Crystal  Symmetry  Case  Functional  Remark  Result  experiment
gallium trichloride (GaCl3)  -  sheet  DFT (PBE)  -  lowest optical-branch frequency at the BZ center (negative for an imaginary mode) 93.37 cm^-1  -
Zn5HgTe6  P3m1  on the lattice of Cd5HgTe6  DFT (PBE)  -  mean nearest-neighbor separation 2.846 Å; mean distance between the zinc site and the 4 closest atoms 2.853 Å  -
ScZrMnCo intermetallic  P4mm, #99  -  DFT (LDA)  -  total magnetic moment per atom 0.2 Bohr magnetons per atom  -
MgCoO2  P3m1  -  DFT (PBEsol)  -  highest spin magnetic moment among all atomic sites 2.447 Bohr magnetons  -
CsCl-type ScRu  -  -  DFT (PBEsol)  -  N(E) within ~0.2 eV of EF 0.931 states/eV per atom; ⟨vF⟩ 5.129 10⁵ m/s; m.p. 1867 K  melting point 2473 K (B2)
PtCu  P4/mmm  at 3 GPa  PET-OMat-S (machine-learned potential)  without LO-TO splitting  ω_max(Γ) 229 cm^-1  -
MgCdZn2Si2O8  C2, #5  biaxially strained by -1.5% in the (010) plane  DFT (r2SCAN)  -  electron band mass 0.37 m₀  -
niobium fluoride (Nb2F)  Fmmm, #69  -  DFT (PBEsol)  -  lowest optical-branch frequency at the BZ center (negative for an imaginary mode) 123.0 cm^-1  -
Lu2GaAlO6  R3  -  DFT (PBE)  -  ΔEf -2.9 eV/atom  -
ScSbSeTe2  P2_1/m, #11  biaxially strained by -1.5% in the (001) plane  r2SCAN+D3(BJ)  -  volume per atom 30 Å³ per atom  -
W2NiAl5  P4/mmm  -  DFT (LDA)  -  N(E) within ~0.2 eV of EF 0.576 states/eV per atom; highest spin magnetic moment among all atomic sites 0.000 Bohr magnetons  -
Ag3Au3Sn2 intermetallic  P-6m2, #187  -  MACE-MPA-0 (machine-learned potential)  -  volume per atom 20 Å³ per atom  -